Formula  System  Method  Greatest force pulling the N back [eV/Å]  Rise of the N at the greatest force [Å]  Angle of its flight from the normal (as the N comes clear) [degrees]  Kinetic energy of its lateral motion (as the N comes clear) [eV]  Kinetic energy of the slab (as the N comes clear) [eV]  Largest displacement in the slab (as the N comes clear) [Å]
bare TiN(100)  recoil ejection of N from the surface, kick 25° from the outward normal at a random open azimuth to the N atom, which has 5 N-Ti bonds to the surface and is outermost, 0.71 nm² cell at 0 K, one trajectory after a recoil of 11.89 eV  r2SCAN molecular dynamics  4.67  1.61  55  1.42  0.71  0.46